InGa5P3As3 (Pm), +3% uniaxial strain along [001]
functional: GFN1-xTB (tight binding)
E_strain: 5.554 meV per atom
longitudinal stress in uniaxial tension (+) or compression (−): 2.488 GPa

CaMg₂PBi (P3m1, #156)
functional: LAK
hole effective mass (harmonic mean over directions): 0.227 mₑ